DFT results

r²SCAN+rVV10 run on orthorhombic potassium silver niobium sulfide K2AgNbS4 (Fddd) finished: zz component of the K electric-field-gradient tensor in its principal axis system = 1.42 ×10²¹ V/m², electric field gradient asymmetry η at the potassium nucleus = 0.94, magnitude of C_Q(K) = 2.07 MHz, highest-frequency K NQR line = 1.18 MHz, zz component of the Ag electric-field-gradient tensor in its principal axis system = -5.73 ×10²¹ V/m², electric field gradient asymmetry η at the silver nucleus = 0.30
r²SCAN+U+rVV10 run on cubic francium sodium vanadium chloride Fr2NaVCl6 (Fm-3m) finished: avg. Bader vol. (Fr) = 38.9 Å3, avg. Bader vol. (Na) = 9.1 Å3, avg. Bader vol. (V) = 9.4 Å3, avg. Bader vol. (Cl) = 30.1 Å3